Calculated properties

[r2SCAN meta-GGA] Zr4Cu2In5 (P2/m): average QTAIM charge of Zr = 1.19 e, average QTAIM charge of Cu = -0.99 e, average QTAIM charge of In = -0.56 e
[r2SCAN+U] Ba3CoRu2O9 (P-3m1, trigonal): cell volume per atom = 13.1 A^3/atom
[r2SCAN meta-GGA] TiCoRuZn (F-43m): PDOS(EF) of titanium 3d orbitals per eV per atom of Ti = 0.87, PDOS(EF) of cobalt 3d orbitals per eV per atom of Co = 1.08, PDOS(EF) of ruthenium 4d orbitals per eV per atom of Ru = 0.70, PDOS(EF) of zinc 3d orbitals per eV per atom of Zn = 0.032
[r2SCAN meta-GGA] La2Pt4AuP3 (P-4m2, tetragonal): density of states at the Fermi energy including spin-orbit interaction = 0.49 per eV per atom
[r2SCAN meta-GGA] La2MnIr4P3 (P-4m2, tetragonal): density of states at the Fermi energy including spin-orbit interaction = 0.50 per eV per atom, cohesive energy including spin-orbit coupling = 5.67 eV per atom
[r2SCAN meta-GGA] Zr2NbPt9 (P4/mmm, tetragonal): electron occupation of the 4d subshell per zirconium atom = 2.9, occupied Zr 4d band center relative to the Fermi level = -4.60 eV, electron occupation of the 4d subshell per niobium atom = 4.1, occupied Nb 4d band center relative to the Fermi level = -4.16 eV, electron occupation of the 5d subshell per platinum atom = 8.9, occupied Pt 5d band center relative to the Fermi level = -4.48 eV
[r2SCAN meta-GGA] Ca3Au2Ge3 (Cmcm): ωp = 3.32 eV, square root of the mean-square Fermi velocity = 5.22 ×10⁵ m/s, ρ0 × λ = 24.3 ×10⁻¹⁶ Ω m², smallest principal plasma frequency = 2.57 eV, largest intraband plasma frequency = 4.19 eV, ρλ product along the best axis = 16.2 ×10⁻¹⁶ Ω m²
[r2SCAN meta-GGA] YScIr2 (Cmmm): CIELAB lightness = 77, a* (CIELAB colour) = 7, b* value = 26, C* = 27
[r2SCAN meta-GGA] ordered Sr0.5Ca1.5Sn (Pmc2_1, orthorhombic): Pugh's ductility index (B/G) = 1.61, longitudinal sound velocity vL = 4.05 km/s, vt = 2.36 km/s, Debye-averaged speed of sound = 2.62 km/s, Debye temperature θD = 241 K, minimum lattice thermal conductivity = 0.47 W/(m K)
[r2SCAN meta-GGA] Rb6MgO4 (P6_3mc, hexagonal): cell volume per atom = 21.5 A^3/atom
[r2SCAN shifted to the HSE06 gap] Zn2PdO4 (Imma, orthorhombic): calculated energy difference ΔE (absorption onset minus band gap) = 0.98 eV, energy at which direct absorption first reaches 10 per micrometre = 3.38 eV, absorption coefficient at 589 nm from direct transitions = 0.00 per μm, theoretical maximum power conversion efficiency of a 0.5 μm thick solar cell from direct absorption = 7.3 %
[r2SCAN+U] A-site-ordered perovskite DyCu3Mn4O12: electron occupation of the 2p subshell per oxygen atom = 5.0, occupied O 2p band center relative to the Fermi level = -4.27 eV
[r2SCAN+rVV10] Hg3NbF6 (P-31m, trigonal): calculated band gap in the presence of spin-orbit coupling = 0.00 eV [experiment: Hg3NbF6 (phase not stated): band gap 0 eV (a metal, no gap)]
[r2SCAN meta-GGA] CaZn2Ge2 (P4/nmm, tetragonal): unscreened Drude plasma energy = 5.21 eV, minimum Drude plasma frequency over polarization directions = 1.57 eV, lowest volume plasmon energy Ep = 14.02 eV, solar-weighted absorptance of an optically thick sample = 44 %, visible light transmittance of a 10 nm film = 19 %, width of the hyperbolic frequency range = 0.56 eV
[r2SCAN meta-GGA] ScFePd6 (Fm-3m, cubic): CIELAB lightness = 82, a* (CIELAB colour) = -2, b* value = 0.00, C* = 2
[r2SCAN meta-GGA] SnV2O6 (C2/m, monoclinic): resistivity–mean free path product along the worst axis = 352 ×10⁻¹⁶ Ω m², spin polarization P of the electric current = 100 %
[r2SCAN meta-GGA] Zr2CuAl (P4/mmm, tetragonal): imaginary part of the interband dielectric function at 0.5 eV = 59, imaginary part of the interband dielectric function at 0.75 eV = 53, imaginary part of the interband dielectric function at 1 eV = 38, imaginary part of the interband dielectric function at 1.25 eV = 31, imaginary part of the interband dielectric function at 1.5 eV = 31, imaginary part of the interband dielectric function at 2 eV = 19
[r2SCAN+U] Ca3V2Si3O12 (P-1, triclinic): average QTAIM charge of Ca = 1.61 e, average QTAIM charge of V = 2.01 e, average QTAIM charge of Si = 3.30 e, average QTAIM charge of O = -1.56 e
[r2SCAN meta-GGA] Ca2AgAu4Ga3 (P-4m2, tetragonal): CIELAB lightness = 88, a* (CIELAB colour) = -1, b* value = 7, C* = 7
[r2SCAN meta-GGA] Nb5IrPt4 (P4/mmm, tetragonal): average QTAIM charge of Nb = 1.15 e, average QTAIM charge of Ir = -1.21 e, average QTAIM charge of Pt = -1.13 e
[r2SCAN+rVV10] K5OCl (C2/c, monoclinic): O-site Vzz = -0.83 ×10²¹ V/m², asymmetry parameter of the electric field gradient at O = 0.54, size of the O NMR quadrupolar coupling CQ = 0.514 MHz, highest O NQR frequency = 0.147 MHz, Cl-site Vzz = -1.04 ×10²¹ V/m², asymmetry parameter of the electric field gradient at Cl = 0.59
[r2SCAN meta-GGA] ScRh2Pt (P4/mmm, tetragonal): imaginary part of the interband dielectric function at 3 eV = 22, imaginary part of the interband dielectric function at 5 eV = 9.1
[r2SCAN+U+rVV10] TlCoInCl6 (C2, monoclinic): magnitude of the Co spin magnetic moment with spin-orbit coupling = 2.68 μB
[r2SCAN meta-GGA] Ge2As2O7 (P-1): average QTAIM charge of Ge = 2.51 e, average QTAIM charge of As = 1.87 e, average QTAIM charge of O = -1.25 e
[r2SCAN meta-GGA] Ti4Pd3Pt (Pmmm, orthorhombic): resistivity–mean free path product along the worst axis = 9.95 ×10⁻¹⁶ Ω m², spin polarization P of the electric current = 1 %
[r2SCAN meta-GGA] Ti2NbNi2Zn2 (R-3m, rhombohedral): resistivity–mean free path product along the worst axis = 14.2 ×10⁻¹⁶ Ω m²
[r2SCAN meta-GGA] RaSc2Si3O10 (P2_1/m, monoclinic): E_f = -3.37 eV per atom
[r2SCAN+rVV10] In2P2S6 (Pc, monoclinic): hole effective mass at 11° from the normal to the ab plane = 0.54 m_e, b-axis hole effective mass = 2.2 m_e, hole effective mass at 11° from the a axis = 3.2 m_e
[r2SCAN meta-GGA] Fr2TcF6 (P-3m1, trigonal): maximum sphere-projected spin moment = 1.73 μB
[r2SCAN meta-GGA] Sc2SnC (P6_3/mmc, hexagonal): shear modulus G = 68.5 GPa, modulus of elasticity = 168 GPa, Poisson's ratio (μ) = 0.22, crystal density = 5.02 g/cc, bulk modulus B = 100 GPa, universal anisotropy index A^U = 0.04
[r2SCAN+U+rVV10] K2AgCu2Cl6 (C2/m): unscreened Drude plasma energy = 1.43 eV, minimum Drude plasma frequency over polarization directions = 0.18 eV, lowest volume plasmon energy Ep = 1.25 eV, interband threshold energy Eib = 0.33 eV, spectral width of the transmission window above the plasmon = 0.00 eV, solar-weighted absorptance of an optically thick sample = 86 %
[r2SCAN meta-GGA] Sr8CrRh3O16 (I-42m): ωp = 2.02 eV, square root of the mean-square Fermi velocity = 2.42 ×10⁵ m/s, ρ0 × λ = 31.5 ×10⁻¹⁶ Ω m², smallest principal plasma frequency = 0.15 eV, largest intraband plasma frequency = 2.47 eV, ρλ product along the best axis = 21.0 ×10⁻¹⁶ Ω m²